| compound | symmetry | system | functional | remark | result |
|---|---|---|---|---|---|
| NiTi | P21/m | uniaxially strained by -2% along [100] | TASK | - | DOS within ~0.2 eV of E_F 0.419 states/eV per atom; ⟨v_F⟩ 2.930 10⁵ m/s |
| KSrHgBi | F-43m | - | DFT (r2SCAN) | - | mass density 6.469 g/cm^3; mean nearest-neighbour (NN) spacing 3.549 Å; a 8.196 Å; ⟨d⟩ from the Bi site to its 8 NNs 3.549 Å |
| MgCu2In | P4/mmm | - | hybrid DFT (HSE06) | - | V/N 16.2 Å3/atom |
| IrRh3In4 | Im-3m | - | DFT (r2SCAN) | - | mass density 12.06 g/cm^3; mean nearest-neighbour (NN) spacing 2.779 Å; a 6.418 Å; mean bond length at the Rh site for 8-fold coordination 2.779 Å; mean bond length at the Ir site for 8-fold coordination 2.779 Å |
| CsPbIrH6 | P3m1 | - | rSCAN | doubtful: it includes the strain energy of another functional's geometry | enthalpy of formation -0.21 eV atom⁻¹ |
| Mo3WN4 | P-6m2 | - | SCAN | - | DOS within ~0.4 eV of E_F 0.512 states/eV per atom |
| AlSe | R3m | - | r2SCAN+D3(BJ) | - | V/N 24.9 Å3/atom |
| Cu5Ge | R32 | - | mBEEF | - | DOS within ~0.2 eV of E_F 0.277 states/eV per atom |
| SnGeS2 | Cm | - | DFT (PBEsol) | doubtful: the reference from which the result counts may be unsound | enthalpy of formation -0.36 eV atom⁻¹ |
| ZnGa2SnN4 | I-4 | - | DFT (PBEsol) | doubtful | static k value 12.3 |
| Ti2GaGe3 | Amm2 | biaxially strained by +1.6% in the (001) plane | DFT (r2SCAN) | without LO-TO splitting | highest Γ-point phonon frequency 281 cm-1 |
| gallium niobate | Cmcm | - | vdW-DF-C09 | doubtful: it includes the strain energy of another functional's geometry | enthalpy of formation -2.40 eV atom⁻¹ |
| Ir2RhZn | Pmm2 | - | DFT (PBEsol) | - | Poisson's ratio from the Hill-averaged bulk and shear moduli 0.313; longitudinal sound velocity v_l (polycrystalline) 5.113 km/s; S-wave velocity of the polycrystalline material 2.670 km/s; θ_D from the mean sound velocity 371.4 K |
| Zn2GaNO2 | Cmc21 | - | DFT (PBEsol) | - | V/N 11.7 Å3/atom |
| Sr2Au2SSeF2 | P4mm | - | DFT (PBEsol) | without LO-TO splitting | highest Γ-point phonon frequency 290 cm-1 |
| V3GaO6 | R3 | lattice fixed to that of ScV3O6 | MACE-MPA-0 (machine-learned potential) | - | lowest optical-branch frequency at the BZ center (negative for an imaginary mode) 108.7 cm-1 |
| HfWSi | Fmmm | - | r2SCAN+SOC | - | V/N 16.0 Å3/atom |
| Au2HgSnTe4 | I-42m | - | optB88-vdW | - | DOS within ~0.2 eV of E_F 0.213 states/eV per atom |
| Pb5S2Se2Te | R3m | +2% uniaxial strain along [0001] | HISS | - | V/N 29.2 Å3/atom |
| Ca2AlF8 | C2/m | - | DFT (PBEsol) | - | V/N 12.6 Å3/atom |
| Cs2PdH6 | Fm-3m | at p = 3 GPa | DFT (PBEsol) | without LO-TO splitting | highest Γ-point phonon frequency 1977 cm-1 |
| ScTiW4 | F-43m | lattice fixed to that of ScTiFe4 | SevenNet-0 (machine-learned potential) | without LO-TO splitting | highest Γ-point phonon frequency 374 cm-1 |
| AgSe | C2/m | - | rVV10 | - | mass density 6.803 g/cm^3; mean nearest-neighbour (NN) spacing 2.604 Å; a 7.422 Å; lattice constant b 3.889 Å; c lattice constant 6.843 Å; conventional unit cell angle β 112.6 deg |
| TiSi2C3 | P3m1 | - | GW (G0W0@PBEsol) | - | calculated direct band gap 1.866 eV |